Calculated properties

compound, system, functional, remark, "mean S-Mo ICOHP (added S bonded to 7 Mo, with at least one of those over 0.6 Å above it) [eV]", "mean S-Mo bond order ICOBI (added S bonded to 7 Mo, with at least one of those over 0.6 Å above it)"
"S-covered Mo(100) at a coverage of 15.2 S atoms/nm², starting from the clean surface", 0.79 nm² surface cell, r2SCAN+rVV10, "a rebuilt layer, which a real surface needn't reach; from a provisional projection; r2SCAN+rVV10's magnetism here may be an artefact", -2.49, 0.32